First-principles data

Calculations on ZrLa$_{2}$O$_{5}$ (Pnma, #62) with r2SCAN+SOC yield a spin-splitting energy ΔE (VB) of 0.00 meV, a spin-splitting parameter α of the valence band of 0.00 eV Å, a conduction-electron spin splitting of 0.00 meV and a conduction-band spin-splitting coefficient α of 0.00 eV Å. Calculations on Ag$_{2}$SbBS$_{4}$ (Pmn2$_{1}$, #31) with r2SCAN+SOC yield a spin-splitting energy ΔE (VB) of 0.00 meV and a conduction-electron spin splitting of 24 meV.